Calculations on the pre-reaction complex of the gas-phase ligand exchange SiH3N(CH3)2 + TiCl4 → SiH2ClN(CH3)2 + TiHCl3 (singlet state) with ωB97M-V//ωB97X-D3(BJ) (remark: not checked against measurements) yield a H(298 K) − ΣH(free reactants, 298 K) of -46.9 kJ mol⁻¹.

With r2SCAN-D4//ωB97X-D3(BJ), we obtain for the reactant complex of the gas-phase protolysis NiCp2 + CH3SH → Ni(CH3S)Cp + CpH (spin multiplicity 3) (remark: not checked against measurements) a H(298 K) − ΣH(free reactants, 298 K) of -9.4 kJ mol⁻¹.

Calculations on the product complex of the gas-phase ligand exchange Cu(iPr-amd) + AlI3 → CuI + Al(iPr-amd)I2 (singlet; iPr-amd: N,N'-diisopropylacetamidinate) with ωB97M-V//ωB97X-D3(BJ) (remark: not checked against measurements) yield a H(298 K) − ΣH(free reactants, 298 K) of -352.2 kJ mol⁻¹.

With r2SCAN-D4//ωB97X-D3(BJ), we obtain for the pre-reaction complex of the gas-phase protolysis RhF6 + HN(CH3)2 → Rh(N(CH3)2)F5 + HF (2S + 1 = 4) (remark: not checked against measurements) a H(298 K) − ΣH(free reactants, 298 K) of -198.7 kJ mol⁻¹.

Calculations on the product-side complex on the gas-phase ligand-exchange pathway from GaF3 + SiCl(CH3)3 to GaClF2 + SiF(CH3)3 (singlet state) with PW6B95-D3(BJ)//ωB97X-D3(BJ) (remark: not checked against measurements) yield a H(298 K) − ΣH(free reactants, 298 K) of -152.1 kJ mol⁻¹.

Calculations on the product-side complex on the gas-phase ligand-exchange pathway from WH(O)F3 + SiH4 to WH2(O)F2 + SiH3F (singlet state) with PW6B95-D3(BJ)//ωB97X-D3(BJ) (remark: not checked against measurements) yield a H(298 K) − ΣH(free reactants, 298 K) of -32.7 kJ mol⁻¹.

Calculations on the reactant adduct in the vapor-phase protolysis step TaF4I + HI → TaF3I2 + HF (singlet state) with PW6B95-D3(BJ)//ωB97X-D3(BJ) (remark: not checked against measurements) yield a H(298 K) − ΣH(free reactants, 298 K) of -22.0 kJ mol⁻¹.

Calculations on the gas-phase ligand-exchange product complex for Pt(acac)2 + SiH2I2 → Pt(acac)I + SiH2IOC(CH3)(CHC(CH3)(O)) (singlet; acac: acetylacetonate) with PBE0-D3(BJ)//ωB97X-D3(BJ) (remark: not checked against measurements) yield a H(298 K) − ΣH(free reactants, 298 K) of -149.3 kJ mol⁻¹.

Calculations on the prereactive complex in the gas-phase abstraction reaction of Ta(CH3O)5 with OH forming Ta(CH3O)4(HCHO) and H2O (calculated as a doublet) with r2SCAN-D4//ωB97X-D3(BJ) (remark: not checked against measurements) yield a H(298 K) − ΣH(free reactants, 298 K) of -127.3 kJ mol⁻¹.

Calculations on the reactant complex of the gas-phase oxidative addition Ru(Me-amd)2(CO) + CH3CH2I → Ru(Me-amd)2(C2H5)I(CO) (singlet; Me-amd: N,N'-dimethylacetamidinate) with ωB97M-V//ωB97X-D3(BJ) (remark: not checked against measurements) yield a H(298 K) − ΣH(free reactants, 298 K) of -71.7 kJ mol⁻¹.

Calculations on the reactant complex of the gas-phase protolysis Sc(Me-amd)Cp2 + N2H4 → Sc(NH2NH)Cp2 + HMe-amd (singlet; HMe-amd: N,N'-dimethylacetamidine, Me-amd: N,N'-dimethylacetamidinate) with PW6B95-D3(BJ)//ωB97X-D3(BJ) (remark: not checked against measurements) yield a H(298 K) − ΣH(free reactants, 298 K) of -43.5 kJ mol⁻¹.

With PW6B95-D3(BJ)//ωB97X-D3(BJ), we obtain for the reactant complex of the gas-phase ligand exchange Zr(N(CH3)2)4 + Zn(C2H5)2 → Zr(N(CH3)2)3(C2H5) + Zn(N(CH3)2)(C2H5) (singlet state) (remark: not checked against measurements) a H(298 K) − ΣH(free reactants, 298 K) of -42.9 kJ mol⁻¹.

Calculations on the reactant-side complex (gas-phase insertion, InCl3 + GeH2 → In(GeH2Cl)Cl2) (singlet state) with PW6B95-D3(BJ)//ωB97X-D3(BJ) (remark: not checked against measurements) yield a H(298 K) − ΣH(free reactants, 298 K) of -126.1 kJ mol⁻¹.

Calculations on an intermediate of the gas-phase ligand exchange Ru(acac)2(CO)2 + BH3 → RuH(acac)(CO)2 + BH2OC(CH3)(CHC(CH3)(O)) (singlet, with both the old and the new bonds; acac: acetylacetonate) with PW6B95-D3(BJ)//ωB97X-D3(BJ) (remark: not checked against measurements) yield a H(298 K) − ΣH(free reactants, 298 K) of -104.3 kJ mol⁻¹.

Calculations on the reactant complex of the gas-phase reaction Hf(CH3O)(MeCp)2(CH3) + Si(O)(OSiH3)2 → Hf(OSi(OSiH3)2(cyclo[C(CH3)CHCHCHCH]))(CH3O)(MeCp)(CH3) (singlet; second reactant: a molecular model of a silanone, which is an Si=O; surface modeled: silica) with PBE0-D3(BJ)//ωB97X-D3(BJ) (remark: not checked against measurements) yield a H(298 K) − ΣH(free reactants, 298 K) of -33.0 kJ mol⁻¹.

Calculations on the product-side complex on the gas-phase ligand-exchange pathway from RuO(CH3)2F2 + Al(CH3)3 to RuO(CH3)3F + Al(CH3)2F (singlet state) with ωB97M-V//ωB97X-D3(BJ) (remark: not checked against measurements) yield a H(298 K) − ΣH(free reactants, 298 K) of -284.6 kJ mol⁻¹.

With PBE0-D3(BJ)//ωB97X-D3(BJ), we obtain for the reactant complex of the gas-phase protolysis NiClI + HI → NiI2 + HCl (triplet) (remark: not checked against measurements) a H(298 K) − ΣH(free reactants, 298 K) of -44.5 kJ mol⁻¹.

Calculations on the product complex for the gas-phase silylation reaction InF3 + Si2Cl6 → In(SiCl3)F2 + SiCl3F (singlet state) with PBE0-D3(BJ)//ωB97X-D3(BJ) (remark: not checked against measurements) yield a H(298 K) − ΣH(free reactants, 298 K) of -169.4 kJ mol⁻¹.

With r2SCAN-D4//ωB97X-D3(BJ), we obtain for the product complex of the gas-phase protolysis Ru(CH3)Cp(CO)2 + HCl → Ru(CH3)Cl(CO)2 + CpH (singlet state) (remark: not checked against measurements) a H(298 K) − ΣH(free reactants, 298 K) of 25.8 kJ mol⁻¹.

Calculations on the reactant adduct in the vapor-phase protolysis step WO(NH2)Cl3 + NH3 → WO(NH2)2Cl2 + HCl (singlet state) with ωB97M-V//ωB97X-D3(BJ) (remark: not checked against measurements) yield a H(298 K) − ΣH(free reactants, 298 K) of -103.0 kJ mol⁻¹.

With PW6B95-D3(BJ)//ωB97X-D3(BJ), we obtain for the product-side complex on the gas-phase ligand-exchange pathway from WOCl4 + In(CH3)3 to WO(CH3)Cl3 + In(CH3)2Cl (singlet state) (remark: not checked against measurements) a H(298 K) − ΣH(free reactants, 298 K) of -134.6 kJ mol⁻¹.

With r2SCAN-D4//ωB97X-D3(BJ), we obtain for the reactant complex of the gas-phase abstraction Ti(CH3)2Cp2 + NH2 → Ti(CH2)(CH3)Cp2 + NH3 (calculated as a doublet) (remark: not checked against measurements) a H(298 K) − ΣH(free reactants, 298 K) of -7.3 kJ mol⁻¹.

Calculations on the reactant complex of the gas-phase oxidative addition Rh(Me-amd)(CO)2 + SiH2Cl2 → RhH(Me-amd)(SiHCl2)(CO)2 (singlet; Me-amd: N,N'-dimethylacetamidinate) with r2SCAN-D4//ωB97X-D3(BJ) (remark: not checked against measurements) yield a H(298 K) − ΣH(free reactants, 298 K) of -22.8 kJ mol⁻¹.

With PW6B95-D3(BJ)//ωB97X-D3(BJ), we obtain for the pre-reaction complex of the gas-phase protolysis ReF6 + HN(CH3)2 → Re(N(CH3)2)F5 + HF (calculated as a doublet) (remark: not checked against measurements; strong spin-orbit coupling is left out) a H(298 K) − ΣH(free reactants, 298 K) of -82.9 kJ mol⁻¹.

With r2SCAN-D4//ωB97X-D3(BJ), we obtain for the reactant adduct in the vapor-phase protolysis step GeCl4 + HN(CH3)2 → GeCl3N(CH3)2 + HCl (singlet state) (remark: not checked against measurements) a H(298 K) − ΣH(free reactants, 298 K) of -37.0 kJ mol⁻¹.

Calculations on the reactant complex of the gas-phase abstraction TiCl4 + GeH3 → TiCl3 + GeH3Cl (doublet) with PBE0-D3(BJ)//ωB97X-D3(BJ) (remark: not checked against measurements) yield a H(298 K) − ΣH(free reactants, 298 K) of -5.4 kJ mol⁻¹.

With ωB97M-V//ωB97X-D3(BJ), we obtain for an intermediate in the oxidative addition reaction W(CO)5 + PH3 → WH(PH2)(CO)5 in the gas phase (singlet, with both the reactant and the product bonds) (remark: not checked against measurements) a H(298 K) − ΣH(free reactants, 298 K) of -74.3 kJ mol⁻¹.

Calculations on the product-side complex on the gas-phase ligand-exchange pathway from Zr(CH3)F3 + Al(CH3)3 to Zr(CH3)2F2 + Al(CH3)2F (singlet state) with PW6B95-D3(BJ)//ωB97X-D3(BJ) (remark: not checked against measurements) yield a H(298 K) − ΣH(free reactants, 298 K) of -121.2 kJ mol⁻¹.

Calculations on the reactant adduct in the vapor-phase protolysis step GaClF2 + HCl → GaCl2F + HF (singlet state) with PBE0-D3(BJ)//ωB97X-D3(BJ) (remark: not checked against measurements) yield a H(298 K) − ΣH(free reactants, 298 K) of -40.1 kJ mol⁻¹.

Calculations on the reactant complex of the gas-phase protolysis InF3 + HBr → InBrF2 + HF (singlet) with PBE0-D3(BJ)//ωB97X-D3(BJ) (remark: not checked against measurements) yield a H(298 K) − ΣH(free reactants, 298 K) of -48.8 kJ mol⁻¹.

Calculations on the product-side complex on the gas-phase ligand-exchange pathway from TaH2Cl3 + AlH3 to TaH3Cl2 + AlH2Cl (singlet state) with PW6B95-D3(BJ)//ωB97X-D3(BJ) (remark: not checked against measurements) yield a H(298 K) − ΣH(free reactants, 298 K) of -168.8 kJ mol⁻¹.

Calculations on the reactant complex of the gas-phase protolysis Ir(EtCp)(CO)2 + HCl → IrCl(CO)2 + EtCpH (singlet; EtCpH: 1-ethylcyclopentadiene) with ωB97M-V//ωB97X-D3(BJ) (remark: not checked against measurements) yield a H(298 K) − ΣH(free reactants, 298 K) of -27.6 kJ mol⁻¹.